Calculated properties

We ran transition-state theory on r²SCAN+rVV10 on an isolated Cu adatom at an Mg-alloyed B-type step edge on Cu(111) (Mg in alternate edge sites) (remark: this method missed its lab check on barriers; the adatom is metastable, as it's lower once it enters or rearranges the surface; the added element's arrangement is assumed) and found that its rate per path of descending the step by a hop (25 °C) is 11 s⁻¹, its rate per path of descending the step by a hop (100 °C) is 2600 s⁻¹, its rate per path of descending the step by a hop (250 °C) is 1.3e+06 s⁻¹ and its rate per path of descending the step by a hop (400 °C) is 4.2e+07 s⁻¹.